{"compound": "Co2N", "space_group": "Pnnm", "method": "DFT (r2SCAN)", "electronic DOS in a window of about ±0.2 eV centered on the Fermi energy [states/eV per atom]": 0.811}
{"compound": "Ni3P2", "space_group": "No. 115", "method": "vdW-DF-cx", "electronic DOS in a window of about ±0.2 eV centered on the Fermi energy [states/eV per atom]": 0.743}
{"compound": "CuBa2P2", "space_group": "No. 36", "system": "[100], [001] shear strain component = +1.5%", "method": "optB88-vdW", "electronic DOS in a window of about ±0.2 eV centered on the Fermi energy [states/eV per atom]": 0.615}
{"compound": "Au3Cu7", "space_group": "C2/m", "method": "DFT (PBEsol)", "electronic DOS in a window of about ±0.2 eV centered on the Fermi energy [states/eV per atom]": 0.285}
{"compound": "Pd6AuCr", "space_group": "No. 123", "method": "DFT (LDA)", "remark": "not the ground state", "electronic DOS in a window of about ±0.2 eV centered on the Fermi energy [states/eV per atom]": 1.410, "electron spin polarization in an energy window around EF [%]": 40.17, "largest local magnetic moment (spin contribution) [μB]": 2.332}
{"compound": "ordered In0.5Ga0.5As", "space_group": "No. 166", "system": "(11-20)-plane biaxial strain: +1.5%", "method": "revTPSS", "electronic DOS in a window of about ±0.2 eV centered on the Fermi energy [states/eV per atom]": 0.550, "mean Fermi speed [10⁵ m/s]": 7.495}
{"compound": "SnTaHfTe6", "space_group": "No. 156", "system": "+3% uniaxial deformation along [11-20]", "method": "rev-vdW-DF2", "electronic DOS in a window of about ±0.2 eV centered on the Fermi energy [states/eV per atom]": 0.582, "strain energy [meV per atom]": 4.615, "longitudinal stress in uniaxial tension (+) or compression (−) [GPa]": 1.609}
{"compound": "ZrIrCo4", "space_group": "F-43m", "system": "+0.5% uniaxial strain along [001]", "method": "DFT (r2SCAN)", "electronic DOS in a window of about ±0.2 eV centered on the Fermi energy [states/eV per atom]": 0.825, "electron spin polarization in an energy window around EF [%]": -44.20, "largest local magnetic moment (spin contribution) [μB]": 1.868, "orbital part of the moment on the most strongly magnetic element [μB]": 0.067, "strain energy [meV per atom]": 0.234, "longitudinal stress in uniaxial tension (+) or compression (−) [GPa]": 1.043}
{"compound": "ZnPt2Sc", "space_group": "No. 123", "method": "PBEsol+SOC", "electronic DOS in a window of about ±0.2 eV centered on the Fermi energy [states/eV per atom]": 0.256}
{"compound": "BiBa2I", "space_group": "No. 123", "method": "DFT (r2SCAN)", "electronic DOS in a window of about ±0.2 eV centered on the Fermi energy [states/eV per atom]": 0.122, "G_VRH [GPa]": 14.20, "Hill-averaged Young's modulus [GPa]": 35.78, "single-crystal elastic constant C11 [GPa]": 39.28, "single-crystal elastic constant C12 [GPa]": 23.25, "single-crystal elastic constant C13 [GPa]": 5.63}
{"compound": "Sn2In5", "space_group": "No. 12", "system": "+1.5% strain along [100], no Poisson relaxation", "method": "SG4", "remark": "doubtful", "electronic DOS in a window of about ±0.2 eV centered on the Fermi energy [states/eV per atom]": 0.464}
{"compound": "Al3Pt2Ta", "space_group": "No. 123", "method": "DFT (r2SCAN)", "electronic DOS in a window of about ±0.2 eV centered on the Fermi energy [states/eV per atom]": 0.366}
{"compound": "BiBa3O", "space_group": "No. 221", "system": "ε_biax = +2% in the (111) plane, all other strains zero", "method": "DFT (PBEsol)", "electronic DOS in a window of about ±0.2 eV centered on the Fermi energy [states/eV per atom]": 0.542, "strain energy [meV per atom]": 6.741, "avg. in-plane stress (+ = tension) [GPa]": 1.773}
{"compound": "Pd2MnSc", "space_group": "No. 123", "method": "DFT (PBEsol)", "electronic DOS in a window of about ±0.2 eV centered on the Fermi energy [states/eV per atom]": 0.572, "mean Fermi speed [10⁵ m/s]": 3.604, "electron spin polarization in an energy window around EF [%]": -85.06, "G_VRH [GPa]": 61.23, "Hill-averaged Young's modulus [GPa]": 160.8, "single-crystal elastic constant C11 [GPa]": 197.2}
{"compound": "Co4WNb", "space_group": "No. 216", "method": "DFT (PBEsol)", "electronic DOS in a window of about ±0.2 eV centered on the Fermi energy [states/eV per atom]": 1.690, "electron spin polarization in an energy window around EF [%]": -7.24, "largest local magnetic moment (spin contribution) [μB]": 0.198}
{"compound": "YPd2Sb", "space_group": "Fm-3m", "method": "GW (G0W0@PBEsol)", "electronic DOS in a window of about ±0.2 eV centered on the Fermi energy [states/eV per atom]": 0.255, "mean Fermi speed [10⁵ m/s]": 6.233}